tetragonal HfO2, gap: HSE06, wavelength: 589, thickness: 500 by r2SCAN with independent particles and HSE06's gap, where absorption reaches 1 per μm (remark: by direct transitions alone, 0.09 eV above the indirect gap) => photon energy at which the absorption coefficient reaches 1 μm⁻¹ 6.46 eV
K2FeAuF6 (potassium iron gold fluoride) in Fm-3m, cubic, gap: HSE06, wavelength: 589, thickness: 500 by r2SCAN+U with independent particles and HSE06's gap, where absorption reaches 1 per μm (remark: by direct transitions alone, 0.48 eV above the indirect gap) => photon energy at which the absorption coefficient reaches 1 μm⁻¹ 3.26 eV
BaCdS2 (barium cadmium sulfide) in Pnma, orthorhombic, gap: G0W0, wavelength: 589, thickness: 500 by r2SCAN+rVV10 with independent particles and G0W0's gap, where absorption reaches 1 per μm => photon energy at which the absorption coefficient reaches 1 μm⁻¹ 3.22 eV
Tl2Ba2Se3 (thallium barium selenide) in R-3m, rhombohedral, gap: HSE06, wavelength: 589, thickness: 500 by r2SCAN+rVV10 with independent particles and HSE06's gap, where absorption reaches 1 per μm (remark: by direct transitions alone, 0.34 eV above the indirect gap) => photon energy at which the absorption coefficient reaches 1 μm⁻¹ 2.61 eV
Cs2NaInH6 (cesium sodium indium hydride) in Fm-3m, cubic, gap: G0W0, wavelength: 589, thickness: 500 by r2SCAN with independent particles and G0W0's gap, where absorption reaches 1 per μm (remark: by direct transitions alone, 1.73 eV above the indirect gap) => photon energy at which the absorption coefficient reaches 1 μm⁻¹ 5.00 eV
CaCO3 in P3_221, trigonal, gap: HSE06, wavelength: 589, thickness: 500 by r2SCAN with independent particles and HSE06's gap, where absorption reaches 1 per μm (remark: by direct transitions alone, 0.05 eV above the indirect gap) => photon energy at which the absorption coefficient reaches 1 μm⁻¹ 7.41 eV
Sr2NiH4 (strontium nickel hydride) in C2/c, monoclinic, gap: HSE06, wavelength: 480, thickness: 500 by r2SCAN with independent particles and HSE06's gap, where absorption reaches 1 per μm (remark: by direct transitions alone, 0.05 eV above the indirect gap) => photon energy at which the absorption coefficient reaches 1 μm⁻¹ 1.89 eV
CsLuHf2O6 (cesium lutetium hafnium oxide) in Immm, orthorhombic, gap: HSE06, wavelength: 589, thickness: 500 by r2SCAN+rVV10 with independent particles and HSE06's gap, where absorption reaches 1 per μm (remark: by direct transitions alone, 0.27 eV above the indirect gap) => photon energy at which the absorption coefficient reaches 1 μm⁻¹ 6.36 eV